First-principles data

Crystal & Symmetry & Method & Density of states within about 0.4 eV of the Fermi level [states/eV per atom] \\
\hline
Y$_{3}$Sc$_{3}$RhSi$_{2}$ & P$\bar{6}$2m & DFT (PBEsol) & 1.101 \\